Simulation summary

compound, space group, case, method, remark, result
BeCdGe2P4, I-4, -, PET-OMAD-S (machine-learned potential), -, formation energy per atom -0.2 eV atom⁻¹
tetragonal FeCu2Ga4, "I4/mmm, no. 139", "-3% biaxial strain in the (100) plane, other dimensions held", DFT (PBEsol), without LO-TO splitting, highest phonon wavenumber at q = 0 (without LO–TO splitting) 338 cm^-1
Rb4SeTe, R-3m, -2.4% biaxial strain in the (11-20) plane, r2SCAN meta-GGA, -, unit-cell edge length c 28.07 Å; crystallographic density D_x 3.264 g/cm^3; average nearest-neighbor distance ⟨d_NN⟩ 3.465 Å; minimum first-shell distance around Se 3.411 Å; longest Se–neighbour distance in the first coordination sphere 3.571 Å; out-of-plane strain normal to (11-20) 2.340 %
rhombohedral ordered Mg0.8Zn0.2O, "R-3m, no. 166", -, DFT (PBEsol), -, formation energy per atom -2.5 eV atom⁻¹
tetragonal La2YGe, "P4/mmm, no. 123", -, DFT (PBEsol), -, elastic-constant Debye temperature T_D 239.0 K
tetragonal Sc2NiTl, "P4/mmm, no. 123", -, DFT (PBEsol), -, volume per atom 19 Å3/atom
trigonal SnInAsSe, "P3m1, no. 156", -, rev-vdW-DF2, -, volume per atom 29 Å3/atom
monoclinic K2SrPb2Se4, "C2/m, no. 12", -, DFT-LDA, -, electron band mass 0.28 mₑ
orthorhombic In6PSb5, "C222, no. 21", -, PET-OMat-S (machine-learned potential), without LO-TO splitting, highest phonon wavenumber at q = 0 (without LO–TO splitting) 267 cm^-1
tetragonal AgInSiS4, "I-4, no. 82", -, r2SCAN meta-GGA, without LO-TO splitting, highest phonon wavenumber at q = 0 (without LO–TO splitting) 503 cm^-1
tetragonal CdAs2 (cadmium diarsenide), "I4_122, no. 98", -, r2SCAN meta-GGA, -, "Tr(κ_L)/3 at 300 K 3.523 W/m·K; κ_L (⊥ c, 300 K) 2.715 W/m·K; lattice thermal conductivity parallel to c (300 K) 5.137 W/m·K; κ_l,avg (300 K, no isotope scattering) 3.548 W/m·K"
orthorhombic Ca2BiSb2, "Immm, no. 71", -, optB88-vdW, -, bulk modulus B 41 GPa
hexagonal ordered Ge0.5Si0.5C, "P-6m2, no. 187", at 1.5 GPa, GFN1-xTB (tight binding), doubtful: it relaxed to a cell whose proportions differ from the given one's by over 8%, calculated smallest direct gap 2.131 eV
CaSn2Ge2, C2/m, -, DFT (PBEsol), -, mean density of states in a window of roughly ±0.4 eV centred on E_F 0.304 states/eV per atom; highest phonon frequency at q = 0 for the cell used in the calculation 173.4 cm^-1
trigonal In2Al4N5P, "P3m1, no. 156", -, revTPSS, -, formation energy per atom -0.6 eV atom⁻¹
monoclinic Sr2TlInCl2Br4, "Pm, no. 6", -, r2SCAN0, -, calculated bandgap 4.6 eV
rhombohedral ordered Cd0.25Zn0.75Se, "R3m, no. 160", +1.2% biaxial strain in the (11-20) plane, PET-OMAD-S (machine-learned potential), -, lowest optical-branch frequency at the BZ center (negative for an imaginary mode) 34.56 cm^-1
orthorhombic Zr4Ta4SiGe3, "Amm2, no. 38", -, r2SCAN+D3(BJ)-ATM, -, volume per atom 18 Å3/atom
tetragonal MnFeZn4, "P4/mmm, no. 123", "+1.6% uniaxial strain along [100], other dimensions held", PET-OMat-S (machine-learned potential), without LO-TO splitting, highest phonon wavenumber at q = 0 (without LO–TO splitting) 223 cm^-1
trigonal HfSnS4, "P3m1, no. 156", -, PBEsol on HSE06 bands with spin–orbit coupling, -, "hole drift mobility μ_p (⊥ c, T = 300 K) 32.99 cm²/(V s); average hole drift mobility in the plane of strain at 300 K 32.99 cm²/(V s)"
LaYTa2O8, P2, +1.2% biaxial strain in the (001) plane, r2SCAN meta-GGA, -, total energy per atom referenced to zero strain 2.695 meV/atom; average in-plane stress (tensile positive) 2.696 GPa
Sr2Ir2GaSn, P4mm, -, DFT (PBEsol), -, mean density of states in a window of roughly ±0.2 eV centred on E_F 0.547 states/eV per atom; Voigt–Reuss–Hill shear modulus 34.42 GPa; modulus of elasticity (Hill average) 84.98 GPa; elastic tensor component C11 134.3 GPa; elastic tensor component C12 37.38 GPa; elastic tensor component C13 28.92 GPa
tetragonal CaZn2Al2, "I4/mmm, no. 139", -, SevenNet-0 (machine-learned potential), -, formation energy per atom -0.3 eV atom⁻¹
trigonal VNb2, "P-3m1, no. 164", -, RPA@r2SCAN, -, formation energy per atom 0.1 eV atom⁻¹